{"compound": "Zn16Si8O31S", "space_group": "P1", "method": "an optimally tuned hybrid with spin-orbit coupling", "calculated band gap [eV]": 5.09}
{"compound": "BaAg2SiS4", "space_group": "I222", "method": "r2SCAN meta-GGA", "volume [Å³/atom]": 23.2}
{"compound": "thiospinel MgCr2S4", "method": "r2SCAN+rVV10", "volume [Å³/atom]": 18.7}
{"compound": "Tl2Cu2SnTe4", "space_group": "Fmm2", "method": "r2SCANh", "volume [Å³/atom]": 29.2}
{"compound": "Mg24Al15SbN32", "space_group": "P1", "method": "r2SCANh", "calculated band gap [eV]": 2.47}
{"compound": "MgPt2", "space_group": "Fd-3m", "method": "r2SCAN meta-GGA", "net magnetic moment [μB/atom]": 0.00}
{"compound": "MnN", "space_group": "R3m", "method": "HSE06 hybrid DFT", "volume [Å³/atom]": 11.7}
{"compound": "CuMgO2", "space_group": "Cmme", "method": "r2SCAN meta-GGA", "calculated least direct gap [eV]": 0.66}
{"compound": "BaCuSi", "space_group": "P213", "method": "r2SCAN meta-GGA", "volume [Å³/atom]": 24.1}
{"compound": "CdAsP", "space_group": "I212121", "method": "HSE06+D3", "calculated least direct gap [eV]": 1.85, "calculated band gap with spin-orbit coupling [eV]": 1.21, "density [g/cm³]": 5.39, "energy above competing phases [meV/atom]": 24}
{"compound": "ScAl31C16Se8S8", "space_group": "P1", "method": "r2SCANh", "formation energy [eV/atom]": -0.67}
{"compound": "Y5Nb2O12", "space_group": "C2/m", "method": "HSE06 hybrid DFT", "calculated band gap [eV]": 1.73}
{"compound": "AlTi4N3", "space_group": "P63/mmc", "method": "DFT (PBEsol)", "density [g/cm³]": 4.89, "energy above competing phases [meV/atom]": -22, "states at Fermi level [per eV per atom]": 0.15, "observed": "density 4.76 g/cm³"}
{"compound": "Sc6GeS4", "space_group": "Cmcm", "method": "r2SCAN meta-GGA", "shear modulus [GPa]": 49, "Young's modulus [GPa]": 125}
{"compound": "SiSe2", "space_group": "P21/c", "system": "lead on the selenium site", "method": "the study of a defect (r2SCAN+rVV10, against HSE06's band edges)", "defect's formation energy in mid-gap, under the growth that favours it [eV]": 1.92}
{"compound": "ScAlN2", "space_group": "Pmc21", "method": "G0W0 from r2SCAN", "calculated band gap by G0W0 [eV]": 4.50}
{"compound": "Hg8Zn7VO16", "space_group": "C2/m", "method": "r2SCANh", "calculated band gap [eV]": 0.00}
{"compound": "ThSnN", "space_group": "P4/nmm", "method": "HSE06 hybrid DFT", "volume [Å³/atom]": 23.0}
{"compound": "MgCo2Mn2O8", "space_group": "Imm2", "method": "r2SCAN+U", "bulk modulus [GPa]": 160}
{"compound": "Heusler Cu2MnIn", "method": "r2SCAN meta-GGA", "formation energy [eV/atom]": -0.06}
{"compound": "HfRh(221) surface", "space_group": "Pm-3m", "method": "r2SCAN meta-GGA", "surface energy [J/m2]": 1.80}
{"compound": "cubic spinel ZnIn2O4", "method": "r2SCAN+U", "shear modulus [GPa]": 64, "Young's modulus [GPa]": 170}
{"compound": "Cu16Cd7MnSi8S32", "space_group": "Cm", "method": "HSE06 hybrid DFT", "remark": "the magnetic order is undecided", "largest atomic moment [μB]": 4.34, "magnetisation [T]": 0.05}
{"compound": "CuV16Si7O56", "space_group": "R-3", "method": "r2SCAN meta-GGA", "volume [Å³/atom]": 13.6}